Calculated properties

Q: What does PBEsol with a finer k-mesh on r2SCAN+rVV10 geometries give for a ferroelectric Pca2_1 Hf0.5Zr0.5O2(001) film sandwiched between Mo(110) electrodes under short-circuit conditions (8 cation planes thick, ordered alloy, bcc Mo strained to fit the film, abrupt single-domain model, polarization counted from cubic fluorite, with W in place of all the outermost cations and 1 O added for each outermost cation at its top interface, at the bottom electrode) (remark: the same calculation in r2SCAN+rVV10 missed its lab check; includes any change in the interface's bonding)?
A: The change in electron Schottky barrier height on polarization reversal (P away from minus toward the electrode) is 0.14 eV.

Task: estimate the LDA on r2SCAN+rVV10 geometries result for a zero-bias junction of FE Hf0.5Zr0.5O2(001) (Pca2_1) with Ta-terminated TaN(111) on both sides (8 cation planes thick, ordered alloy, rock-salt TaN strained to fit the film, abrupt single-domain model, polarization counted from cubic fluorite, with 1 O added for each outermost cation at its top interface, at the top electrode) (remark: the same calculation in r2SCAN+rVV10 missed its lab check; an electrode reconstructed; includes any change in the interface's bonding).
Answer: change in electron Schottky barrier height on polarization reversal (P away from minus toward the electrode) 0.08 eV

Task: estimate the RPBE on r2SCAN+rVV10 geometries result for a zero-bias junction of FE Hf0.5Zr0.5O2(001) (Pca2_1) with Ti-terminated TiN(111) on both sides (8 cation planes thick, ordered alloy, rock-salt TiN strained to fit the film, abrupt single-domain model, polarization counted from cubic fluorite, with W in place of all the outermost cations and 1 O added for each outermost cation at its top interface, at the top electrode) (remark: the same calculation in r2SCAN+rVV10 missed its lab check; sensitive to spin; includes any change in the interface's bonding).
Answer: change in electron Schottky barrier height on polarization reversal (P away from minus toward the electrode) -0.09 eV

Q: What does RPBE on r2SCAN+rVV10 geometries give for a shorted capacitor of polar (Pca21) Hf0.5Zr0.5O2 (111) between Ru(0001) electrodes (6 cation planes thick, ordered alloy, hcp Ru strained to fit the film, abrupt single-domain model, polarization counted from cubic fluorite, with Ge in place of all the outermost cations at its top interface, at the top electrode) (remark: the same calculation in r2SCAN+rVV10 missed its lab check; includes any change in the interface's bonding)?
A: The change in electron Schottky barrier height on polarization reversal (P away from minus toward the electrode) is 0.15 eV.